First-principles data

1. BaTaO$_3$F (Cmc2$_1$): DFT-r2SCAN formation enthalpy -3.48 eV per atom
2. barium iridium germanide (BaIrGe$_3$) (I4mm): DFT-r2SCAN intrinsic resistivity at 300 K 28.8 μΩ cm
3. Zn$_2$GeSe$_2$S$_2$ (Fmm2): DFT-r2SCAN crystal density 4.42 g/cm3, formation energy ΔE$_{cp}$ relative to the most competing phases 32 meV/atom, cohesive energy (E$_{coh}$) 3.21 eV per atom
4. zirconium iridium boride (Zr$_5$Ir$_3$B) (P6$_3$/mcm): DFT-r2SCAN V/N 17.7 Å^3/atom
5. YCuS2 (Pnma): Boltzmann equation in r2SCAN Wigner coherence term as a fraction of the total lattice thermal conductivity at 300 K (r2SCAN, Boltzmann transport) 13 %, average κ$_L$ at 300 K (BTE, r2SCAN) 1.71 W/mK
6. sodium zirconium sulfide (Na$_4$Zr$_3$S$_{14}$) (C2/c): r2SCAN+rVV10 formation enthalpy -1.17 eV per atom
7. Li-Rh-Pd-Bi compound LiRhPd$_2$Bi$_2$ (P3m1): DFT-PBE crystal density 10.90 g/cm3, formation energy ΔE$_{cp}$ relative to the most competing phases 50 meV/atom, cohesive energy (E$_{coh}$) 3.59 eV per atom, Fermi-level density of states 0.49 per eV per atom
8. CNCl (Pmmn): DFT-r2SCAN V$_{zz}$(Cl) 41.42 10²¹ V/m², EFG asymmetry parameter η at Cl 0.01, NQR frequency ν(³⁵Cl) 40.92 MHz, magnitude of the quadrupole coupling constant (QCC) of ³⁵Cl 81.83 MHz